Simulation summary

Q: What does HSE06 give for TlTeO2F [Cm]?
A: The calculated minimum vertical gap between the valence and conduction bands is 3.64 eV.

Task: estimate the r²SCAN result for Y$_{2}$In$_{4}$O$_{9}$ [#147].
Answer: calculated minimum vertical gap between the valence and conduction bands 2.78 eV

Task: estimate the HSE06 result for PdSeO$_{3}$ [#12].
Answer: calculated minimum vertical gap between the valence and conduction bands 2.19 eV

Task: estimate the HSE06 result for Cs3Sc3Zr2S10 [Cm].
Answer: calculated minimum vertical gap between the valence and conduction bands 2.89 eV

Task: estimate the HSE06 result for CsBrClF [#99].
Answer: calculated minimum vertical gap between the valence and conduction bands 3.73 eV

Q: What does HSE06 give for TlCdBrF2 [P4mm]?
A: The calculated minimum vertical gap between the valence and conduction bands is 4.22 eV.

Q: What does HSE06 give for CuZn$_{2}$GaTe$_{4}$ [#82]?
A: The calculated minimum vertical gap between the valence and conduction bands is 1.46 eV and the density is 5.68 g/cm3.

Task: estimate the HSE06 result for B$_{2}$AsS [#164].
Answer: calculated minimum vertical gap between the valence and conduction bands 1.75 eV

Q: What does HSE06 give for BaSrMg$_{4}$N$_{4}$ [#164]?
A: The calculated minimum vertical gap between the valence and conduction bands is 2.18 eV.

Q: What does HSE06 give for HfZrSn$_{2}$O$_{8}$ [#3]?
A: The calculated minimum vertical gap between the valence and conduction bands is 4.88 eV.

Q: What does r2SCAN+U give for Co$_{3}$MnO$_{4}$ [#139]?
A: The calculated minimum vertical gap between the valence and conduction bands is 2.13 eV.

Q: What does HSE06 give for Pb(OH)$_{2}$ [#15]?
A: The calculated minimum vertical gap between the valence and conduction bands is 3.83 eV.

Q: What does HSE06 give for antifluorite K$_{2}$S?
A: The calculated minimum vertical gap between the valence and conduction bands is 3.57 eV.

Task: estimate the r²SCAN result for Dy$_{3}$BiGe$_{3}$S$_{12}$ [#161] (remark: 4f levels left out).
Answer: calculated minimum vertical gap between the valence and conduction bands 2.47 eV

Q: What does HSE06 give for Sr$_{2}$ScTaO$_{6}$ [#87]?
A: The calculated minimum vertical gap between the valence and conduction bands is 5.09 eV.

Task: estimate the r²SCAN result for LiTaF$_{6}$ [#148].
Answer: calculated minimum vertical gap between the valence and conduction bands 7.13 eV